{"formula": "reaction IrCp(CO)2(g) + 5/6 O3(g) → Ir(s) + 5/6 CpH(g) + 17/6 CO(g) + 5/6 O2(g)", "xc": "ωB97M-V with measured sublimation enthalpies", "remark": "this method missed its lab check", "reaction enthalpy at 298 K [eV]": -2.00}
{"formula": "reaction Ru(cymene)(chd)(g) + 21 CH3OH(g) → Ru(s) + 21 HCHO(g) + 16 CH4(g)", "case": "chd: 1,3-cyclohexadiene, cymene: p-cymene", "xc": "CCSD(T) with measured sublimation enthalpies", "reaction enthalpy at 298 K [eV]": 6.35}
{"formula": "net reaction Mo(CH2CHCHCH2)3(gas) + 12 H2O(gas) → Mo(solid) + 12 CO(gas) + 21 H2(gas)", "xc": "ωB97M-V with measured sublimation enthalpies", "remark": "this method missed its lab check", "reaction enthalpy at 298 K [eV]": 12.59}